NiSi3P4 (Fmm2), neutral P-on-Ni antisite, under +0.75% of biaxial strain in the (110) plane, 32-atom cell
functional: PBEsol
mean outward shift of the defect site's first shell of neighbours: 0.191 Å
largest shift of a host atom: 0.955 Å

Ti2Ni2GeSi (No. 31), (100)-oriented surface, 7.3 Å thick
functional: PBEsol
work function: 4.50 eV

ordered Ga0.5Al0.5N (No. 160), Sn atom occupying a Ga lattice site, on 1 of 7 sublattice sites
functional: MACE-MPA-0 (machine-learned potential)
substitution energy: 1.77 eV

CoTe2, (010) thin film, about 9 Å thick, with sulfur in place of the outermost tellurium
functional: PBEsol
density of states within about 0.2 eV of the Fermi level: 0.824 states/eV per atom

hexagonal NiSe (P63/mmc), (10-10) surface, 12.7 Å film
functional: PBEsol
work function: 5.08 eV

MoSeTe (No. 8)
functional: LDA
hole mass (harmonic mean over directions): 1.545 m_e

CdZn2S3 (No. 119), (100)-oriented surface, 7.9 Å thick
functional: PBE+U
ionization energy: 6.07 eV

BaSnS2, (010) thin film, film thickness ~12 Å
functional: HSE06@PBE
ionization energy: 4.11 eV

RuCoAl2 (No. 225), Mn atom occupying a Ru lattice site, on 1 of 8 sublattice sites
functional: PBE
density of states within about 0.4 eV of the Fermi level: 0.437 states/eV per atom
spin polarisation near the Fermi level: -14.50 %
net spin moment of the cell: 3.303 μB
largest spin moment on one atom: 2.736 μB

Al2Si2O7, (001) thin film, ~9 Å thick, indexed on the ordered crystal's axes
functional: PW91
electron affinity: 2.14 eV

rocksalt KF, (110)-oriented surface, 20.6 Å thick
functional: LDA
electron affinity: 1.03 eV

Nb6Si2CN3 (No. 38)
functional: PET-MAD-S 1.6 (machine-learned potential)
bulk modulus: 203 GPa

ordered Mg0.375Zn0.625Te (No. 8)
functional: r²SCAN+D3(BJ)-ATM
volume: 30.1 Å³/atom

hydrophilite (CaCl2), (010)-oriented surface, 16.0 Å thick
functional: r2SCAN
mean distance to the nearest neighbour: 2.714 Å
distance between the film's outermost nuclei: 15.51 Å
shortest distance between two atoms: 2.657 Å

alpha-cristobalite SiO2 (P41212), (001) surface, 5.3 Å film
functional: PBE+D3(BJ)
electron affinity: 4.19 eV
experiment: SiO2 (phase not stated): electron affinity = 0.9 eV

trigonal Te, (0001)-oriented surface, 6.0 Å thick
functional: PBE
mean distance to the nearest neighbour: 3.100 Å
distance between the film's outermost nuclei: 3.361 Å
shortest distance between two atoms: 3.100 Å

Bi4Sb4S6Te5Se (No. 6)
functional: r²SCAN+D3(BJ)
formation energy: -0.32 eV/atom

Ga3AlAs4 (P3m1), (11-20) surface, 6.0 Å film
functional: HSE06+D3(BJ)
electron affinity: 4.28 eV

1T-SnS2, 2D sheet, layer count 3
functional: PBE+D3(BJ)
electron affinity: 5.25 eV
experiment: SnS2 (P-3m1): electron affinity = 4.16 eV (single crystal, 300 K, slight surface contamination, possible band bending, XPS and IPES)

FeB-type TiB, neutral Ti monovacancy, 32 atoms per supercell
functional: PBE
density of states within about 0.4 eV of the Fermi level: 0.594 states/eV per atom

NaZnSb (No. 129), (100)-oriented surface, 11.0 Å thick
functional: RPBE
ionization energy: 3.22 eV

Cs2FI (No. 127)
functional: PBEsol
mean electron effective mass: 0.36 m_e

CuCl, (110) thin film, about 9 Å thick, with bromine in place of the outermost chlorine
functional: HSE06
calculated band gap: 2.56 eV

Ba3Al3SiGe2 (No. 155), As atom occupying a Si lattice site, on 1 of 4 sublattice sites
functional: PBE
density of states within about 0.4 eV of the Fermi level: 0.523 states/eV per atom